Within r2SCAN+rVV10, BaCd3O4 [Cmmm] (on the lattice of BaSr3O4) is found to have a density of states N(E) averaged over approximately E_F ± 0.2 eV of 0.200 states/eV per atom.
ordered Sn0.5Si2.5C [Pmm2, no. 25] was studied in r2SCAN, where its lattice parameter a equals 2.729 angstrom, its unit cell dimension b equals 8.305 angstrom, its cell length c equals 5.179 angstrom, its ρ equals 4.005 g/cm³, its nearest-neighbor distance averaged over all atoms equals 2.034 angstrom and its smallest first-neighbour distance of carbon equals 1.612 angstrom.
ScRh4In3 [Pmmm] (-3% uniaxial strain along [010]) was studied in CHGNet 0.3.0 (machine-learned potential), where its E_strained − E_unstrained equals 2.393 meV per atom and its axial stress under uniaxial loading (tensile positive) equals -1.375 GPa.
Within HSE06, Al3Ni2Ru [P-3m1, no. 164] (biaxial ε_∥ = +0.75%, (11-20) plane) is found to have a calculated energy band gap of 0.00 eV.
trirutile Cr2O6Te (alternating spin-up and spin-down (100) planes) was studied in PBEsol, where its highest spin moment of any atom equals 2.558 Bohr magnetons and its energy referenced to the state obtained from a ferromagnetic (FM) initial guess equals -42.51 meV per Cr atom. Experimentally, Cr2O6Te (P42/mnm) has an ordered moment of 2.45 μB (for Cr, 4.2 K).
GaMn2S8V3 [R-3m, no. 166] was studied in PBEsol (remark: not the ground state), where its formation enthalpy equals -0.74 eV/atom.
Within PBEsol+SOC, AuC2U [P4/nmm, no. 129] is found to have a total magnetic moment per atom of 0.28 μ_B/atom.
Within TM, Mn3Si2Te6 [P-31c, no. 163] (remark: not the ground state) is found to have a total magnetic moment per atom of 1.24 μ_B/atom.
Ca2Ir3Si [R-3m, no. 166] was studied in rSCAN (remark: doubtful: it includes the strain energy of another functional's geometry), where its formation enthalpy equals -0.69 eV/atom.
MnCo2Ni [I-4m2] was studied in PET-OMat-S (machine-learned potential), where its frequency of the lowest Γ-point optical mode (negative values denote imaginary frequencies) equals 220.3 cm-1.
Within PBEsol, hexagonal MnNiSi (at 6 GPa) is found to have a volume change of -2.887 %.
Cr2Cu5Ni [I4/mmm, no. 139] was studied in PET-OMat-S (machine-learned potential), where its second-order elastic constant C44 equals 73.25 GPa, its Voigt-Reuss-Hill Poisson ratio ν_VRH equals 0.347, its longitudinal wave speed c_L in a polycrystal equals 4.771 km/s, its transverse acoustic velocity v_T in polycrystalline form equals 2.310 km/s and its Debye temperature from elastic constants equals 333.5 K.
LaO4W [Cmmm, no. 65] was studied in LDA, where its formation enthalpy equals -2.83 eV/atom.
Within PBEsol, Fe2Hf4IrRh [P4/mmm, no. 123] is found to have a ρ of 14.51 g/cm³, a nearest-neighbor distance averaged over all atoms of 2.750 angstrom, a lattice parameter a of 4.498 angstrom, a cell length c of 6.339 angstrom and a mean distance d_avg of the 8 nearest atoms from the Hf site of 2.751 angstrom.
Within LDA, Ge2Rh2U [I4/mmm, no. 139] is found to have a total magnetic moment per atom of 0.00 μ_B/atom.
Within HISS, TiRhCoIn [I-4m2] is found to have a total magnetic moment per atom of 0.00 μ_B/atom.
Ag2Cl4Zn [Ama2, no. 40] was studied in r2SCAN (remark: doubtful: it includes the strain energy of another functional's geometry), where its relative energy E_rel (reference: I-4 ordering) equals 36.88 meV per atom.
Sr2Ti3O8 [C2/m] was studied in MACE-MPA-0 (machine-learned potential), where its frequency of the lowest Γ-point optical mode (negative values denote imaginary frequencies) equals -82.02 cm-1.
Within WC, BiLaSbY [R3m, no. 160] (+1% strain applied along the [11-20] axis) is found to have a density of states N(E) averaged over approximately E_F ± 0.2 eV of 0.159 states/eV per atom and a mean magnitude of the group velocity on the Fermi surface of 5.882 10⁵ m/s.
Within PBEsol, Ge2Pd2PtSiTi3 [Amm2, no. 38] (+1% strain applied along the [001] axis) is found to have an atomic volume of 15.0 Å^3/atom.
Ga2Ru [Fddd, no. 70] (biaxial ε_∥ = +1%, (001) plane) was studied in HSE06, where its atomic volume equals 14.2 Å^3/atom.
Within LDA, Co2MnNi4Pt [P4/mmm, no. 123] is found to have a density of states N(E) averaged over approximately E_F ± 0.2 eV of 1.615 states/eV per atom, a spin polarisation in the vicinity of the Fermi level of -15.63 %, a polycrystalline shear modulus in the Voigt-Reuss-Hill approximation of 114.5 GPa, a Young's modulus (Voigt–Reuss–Hill average) of 294.9 GPa, a second-order elastic constant C11 of 326.2 GPa and a second-order elastic constant C12 of 198.1 GPa.
Within mBEEF, FeNiTiZn [F-43m, no. 216] is found to have an atomic volume of 12.0 Å^3/atom.
Within SCAN, CoRuNiSi6 [P3m1] is found to have a density of states N(E) averaged over approximately E_F ± 0.2 eV of 0.324 states/eV per atom.
Within WC, RuAl2 [I4/mmm] is found to have a reflectance R at λ = 589 nm of 44.62 %, a refractive index at 589 nm of 4.851, a k at 589 nm of 0.897, a refractive index at 193 nm of 2.206 and a k at 193 nm of 2.936.
Within PBEsol, BaFeHO2 [P4/mmm, no. 123] (ferromagnetic alignment) is found to have a total magnetic moment per atom of 0.58 μ_B/atom.
B2MgNi2 [I4/mmm, no. 139] was studied in PBEsol, where its bulk modulus B_0 equals 196 GPa.
Na2ScInCl6 [R3] (R3 order with 38% unlike pairs) was studied in SevenNet-0 (machine-learned potential), where its configurational energy relative to the ordered R3 structure containing 100% unlike pairs equals 3.519 meV per atom.
Within optB88-vdW, SiSb4Se7 [P-3m1] (on the lattice of SiBi4Se7) is found to have a calculated energy band gap of 0.15 eV.
Within MACE-MPA-0 (machine-learned potential), Ba2Mo2NO5 [P4/mmm] is found to have a polycrystalline shear modulus in the Voigt-Reuss-Hill approximation of 56.26 GPa, a Young's modulus (Voigt–Reuss–Hill average) of 147.2 GPa, a second-order elastic constant C11 of 180.0 GPa, a second-order elastic constant C12 of 107.4 GPa, a second-order elastic constant C13 of 87.85 GPa and a second-order elastic constant C33 of 226.1 GPa.
Ba2O9SrZr3 [Cmm2, no. 35] was studied in SevenNet-l3i5 (machine-learned potential), where its atomic volume equals 15.2 Å^3/atom.
NaS2Ti [P-3m1, no. 164] was studied in PBEsol, where its formation enthalpy equals -1.43 eV/atom.